Al1 Au4 Ge1 (C2/c)
functional: r²SCAN
first-neighbor distance r(Au–Ge): 2.60 Å
first-neighbor distance r(Au–Al): 2.64 Å

Al1 Co2 Sn3 Y2 (Cm)
functional: r²SCAN
first-neighbor distance r(Co–Al): 2.51 Å
first-neighbor distance r(Co–Sn): 2.57 Å
first-neighbor distance r(Y–Co): 2.82 Å

La2 Zn1 (Pnma)
functional: r²SCAN
first-neighbor distance r(La–Zn): 3.12 Å

Ag1 As1 Ba6 (P-31c)
functional: r²SCAN
first-neighbor distance r(Ba–As): 3.25 Å
first-neighbor distance r(Ba–Ag): 3.39 Å

Nb1 Si2 Zr2 (P4/mbm)
functional: r²SCAN
shortest Si–Si bond length: 2.42 Å
first-neighbor distance r(Zr–Si): 2.70 Å
first-neighbor distance r(Nb–Si): 2.72 Å

Hf8Al (I4/mmm)
functional: r²SCAN
first-neighbor distance r(Hf–Al): 3.09 Å
shortest Hf–Hf bond length: 3.10 Å

C8H12Br2N5ORe (P-1)
functional: r2SCAN+rVV10
first-neighbor distance r(C–H): 1.09 Å
first-neighbor distance r(C–N): 1.15 Å
first-neighbor distance r(O–N): 1.19 Å
first-neighbor distance r(Re–N): 1.75 Å
first-neighbor distance r(Re–Br): 2.58 Å

Nb1 Pt2 Ta5 (P-4m2)
functional: r²SCAN
first-neighbor distance r(Ta–Nb): 2.57 Å
shortest Ta–Ta bond length: 2.58 Å
first-neighbor distance r(Ta–Pt): 2.86 Å

Cu1 Sr1 Te3 V1 (P2_1/m)
functional: r2SCAN+rVV10
first-neighbor distance r(Cu–Te): 2.61 Å
first-neighbor distance r(V–Te): 2.75 Å
first-neighbor distance r(Sr–Te): 3.28 Å

Bi3MnSe6 (R3)
functional: r2SCAN+rVV10
first-neighbor distance r(Mn–Se): 2.59 Å
first-neighbor distance r(Bi–Se): 2.82 Å

Co1 Mn2 Sb1 (Imm2)
functional: r²SCAN
first-neighbor distance r(Mn–Co): 2.69 Å
first-neighbor distance r(Co–Sb): 2.75 Å
shortest Mn–Mn bond length: 2.75 Å

Gd2SnS5 (Pbam)
functional: r²SCAN
first-neighbor distance r(Sn–S): 2.56 Å
first-neighbor distance r(Gd–S): 2.76 Å

Al2 Au12 Ca5 (C2/m)
functional: r²SCAN
first-neighbor distance r(Au–Al): 2.63 Å
shortest Au–Au bond length: 2.75 Å
first-neighbor distance r(Ca–Au): 2.97 Å

Ag2 Cl6 I1 Na1 (P1)
functional: r2SCAN+rVV10
first-neighbor distance r(Ag–Cl): 2.52 Å
first-neighbor distance r(I–Cl): 2.52 Å
first-neighbor distance r(Na–Cl): 2.64 Å

Cs2RbNpCl6 (P21/c)
functional: r2SCAN+rVV10
first-neighbor distance r(Np–Cl): 2.73 Å
first-neighbor distance r(Rb–Cl): 3.15 Å
first-neighbor distance r(Cs–Cl): 3.45 Å

copper iron tin sulfide (I-42m)
functional: r²SCAN
first-neighbor distance r(Cu–S): 2.30 Å
first-neighbor distance r(Fe–S): 2.32 Å
first-neighbor distance r(Sn–S): 2.45 Å

Fe4 Mo1 Ni1 (F-43m)
functional: r²SCAN
shortest Fe–Fe bond length: 2.34 Å
first-neighbor distance r(Fe–Ni): 2.74 Å
first-neighbor distance r(Mo–Fe): 2.74 Å

C8H4BrNO3 (Pna2_1)
functional: r2SCAN+rVV10
first-neighbor distance r(H–N): 1.03 Å
first-neighbor distance r(C–H): 1.08 Å
first-neighbor distance r(C–O): 1.20 Å
first-neighbor distance r(C–N): 1.34 Å
shortest C–C bond length: 1.38 Å
first-neighbor distance r(C–Br): 1.90 Å

Cs2Cd3I8 (Cm)
functional: r2SCAN+rVV10
first-neighbor distance r(Cd–I): 2.73 Å
first-neighbor distance r(Cs–I): 3.83 Å

Ga3 La2 Ni4 Pd1 (P-4m2)
functional: r²SCAN
first-neighbor distance r(Ni–Ga): 2.39 Å
first-neighbor distance r(Ni–Pd): 2.53 Å
first-neighbor distance r(La–Ni): 3.10 Å

C11H16BNO4 (P2_1)
functional: r2SCAN+rVV10
first-neighbor distance r(H–O): 0.99 Å
first-neighbor distance r(H–N): 1.03 Å
first-neighbor distance r(C–H): 1.08 Å
first-neighbor distance r(C–O): 1.25 Å
first-neighbor distance r(B–O): 1.37 Å
shortest C–C bond length: 1.39 Å

Ce1 Cs2 F6 Tl1 (Fm-3m)
functional: r2SCAN+U
first-neighbor distance r(Ce–F): 2.28 Å
first-neighbor distance r(Tl–F): 2.65 Å
first-neighbor distance r(Cs–F): 3.50 Å

Ge1 In2 La1 (P4/mmm)
functional: r²SCAN
shortest In–In bond length: 3.18 Å
first-neighbor distance r(La–Ge): 3.18 Å

Bi1 Li1 Mg2 Na2 O6 (C2/m)
functional: r²SCAN
first-neighbor distance r(Bi–O): 2.11 Å
first-neighbor distance r(Mg–O): 2.11 Å
first-neighbor distance r(Li–O): 2.30 Å
first-neighbor distance r(Na–O): 2.32 Å

Cu5ZnAl2 (P4/mmm)
functional: r²SCAN
first-neighbor distance r(Cu–Al): 2.51 Å
shortest Cu–Cu bond length: 2.51 Å
first-neighbor distance r(Cu–Zn): 2.53 Å

Ag3 Mg1 Sn4 Sr2 (P-4m2)
functional: r²SCAN
first-neighbor distance r(Ag–Sn): 2.71 Å
first-neighbor distance r(Mg–Sn): 2.86 Å
first-neighbor distance r(Sr–Ag): 3.51 Å

TbAsS (Pnma)
functional: r²SCAN
shortest As–As bond length: 2.53 Å
first-neighbor distance r(Tb–S): 2.80 Å

Al1 Sn3 Sr3 (C2/m)
functional: r²SCAN
first-neighbor distance r(Al–Sn): 2.79 Å
shortest Sn–Sn bond length: 2.96 Å
first-neighbor distance r(Sr–Sn): 3.25 Å

Al16 Ru7 Zr6 (Fm-3m)
functional: r²SCAN
first-neighbor distance r(Ru–Al): 2.51 Å
first-neighbor distance r(Zr–Al): 2.91 Å

langbeinite-type Tl2Mg2Mo3O12
functional: r²SCAN
first-neighbor distance r(Mo–O): 1.75 Å
first-neighbor distance r(Mg–O): 2.04 Å
first-neighbor distance r(Tl–O): 2.93 Å

Br3 Sb1 Yb3 (Pm-3m)
functional: r2SCAN+rVV10
first-neighbor distance r(Yb–Br): 2.99 Å
first-neighbor distance r(Yb–Sb): 2.99 Å

RbZn3F9 (P6/mmm)
functional: r²SCAN
first-neighbor distance r(Zn–F): 1.92 Å
first-neighbor distance r(Rb–F): 3.21 Å